AgCuSn (I4/mmm) was studied in PBEsol, where its bulk elastic modulus equals 90 GPa.
barium arsenide (Ba4As) (Pm-3m) was studied in PET-OMat-S (machine-learned potential), where its bulk elastic modulus equals 15 GPa.
Within PBEsol, BeCdSe2 (Pmn21) is found to have a bulk elastic modulus of 61 GPa.
Within SevenNet-0 (machine-learned potential), BaCuS2 (P4/mmm) is found to have a bulk elastic modulus of 50 GPa.
gold gallium sulfide (AuGaS2) (R-3m) was studied in SevenNet-0 (machine-learned potential), where its bulk elastic modulus equals 58 GPa.
zinc aluminum selenide (ZnAl2Se4) (Fd-3m) was studied in PBEsol, where its bulk elastic modulus equals 74 GPa. In the lab, ZnAl2Se4 (defect chalcopyrite, I-4) shows a bulk modulus of 43.7 GPa (second-order Birch-Murnaghan fit, high-pressure X-ray diffraction).
Within HSE06, calcium yttrium sulfide (CaYS2) (C2/m) is found to have a bulk elastic modulus of 78 GPa.
Within PET-OMAD-S+D3(BJ) (machine-learned potential), BiSn2SbSe6 (R3) is found to have a bulk elastic modulus of 38 GPa.
BeCd3Te2Se2 (Cmm2) was studied in PET-MAD-S 1.6 (machine-learned potential), where its bulk elastic modulus equals 47 GPa.
the Ni-Cu-Al compound Ni6CuAl5 (Immm) was studied in PBEsol, where its bulk elastic modulus equals 177 GPa.
Within r2SCAN, silver aluminum sulfide (AgAlS2) (P3m1) is found to have a bulk elastic modulus of 85 GPa.
the La-Pd-Cu-Ga compound LaPdCuGa (R3m) was studied in PET-OMat-S (machine-learned potential), where its bulk elastic modulus equals 73 GPa.